Calculated properties

α-quartz SiO$_2$(0001) with a geminal silanol density of 9.7 × 10^14 OH/cm², etch step (*O)2Si(OH)2 + HF(g) + MeOH(g) → (*O)2SiF(OH) + CH3OH(g) + H2O(g) (HF replacing OH, with MeOH as the proton's relay), A = 1.44 nm² per surface cell / r²SCAN+rVV10 (remark: not checked against measurements) / combined adsorption energy of the two reactant molecules before reaction (negative = exothermic) -1.21 eV / reaction energy at infinite separation of both reactants and products -0.02 eV / ΔE$_{rxn}$ (separated reactants → separated products, most favourable site found) -0.12 eV / reaction energy to the adsorbed products, referenced to the separated reactants, excluding desorption -1.08 eV / total desorption energy of both gaseous products 1.06 eV
gaseous RhH2F, name: fluorodihydridorhodium / binary-encounter-Bethe (BEB) theory on G0W0 levels//ωB97X-D3(BJ) (remark: not checked against measurements; a species has a lower, rearranged form) / Maxwell-averaged electron ionisation rate coefficient ⟨σv⟩ at T$_e$ = 2 eV 2e-16 m³/s / Maxwell-averaged electron ionisation rate coefficient ⟨σv⟩ at T$_e$ = 3 eV 1.7e-15 m³/s / Maxwell-averaged electron ionisation rate coefficient ⟨σv⟩ at T$_e$ = 5 eV 1.1e-14 m³/s / Maxwell-averaged electron ionisation rate coefficient ⟨σv⟩ at T$_e$ = 10 eV 5.7e-14 m³/s
Al1 C1 Ti2 (P6$_3$/mmc, no. 194), interstitial indium (In$_{\mathrm{i}}$) / PBEsol on r²SCAN geometries (remark: not checked against measurements; it pushes an atom of Al off its site) / E$_{sol}$(In) vs. bulk In 0.85 eV
elementary step Al(CH$_3$)$_2$ClI* → Al(CH$_3$)$_2$I* + Cl* on D0₂₃-type ZrAl$_3$(110) with Al termination / harmonic transition-state theory on RPBE//rev-vdW-DF2 / log10 of the rate constant of the forward reaction in s⁻¹ at 200 °C 6.4 / log10 of the rate constant of the forward reaction in s⁻¹ at 300 °C 7.5 / log10 of the rate constant of the forward reaction in s⁻¹ at 400 °C 8.3 / log10(k$_{rev}$/s⁻¹) at 300 °C, per site at unit coverages 7.6